Al2Pt (Fm-3m) (CaF2-type, (100) biaxial tension, equal in-plane strains, zero out-of-plane normal stress) was studied in r2SCAN, where its d(Al–Al) of the most stretched bond at a biaxial strain of 10% equals 3.244 Å.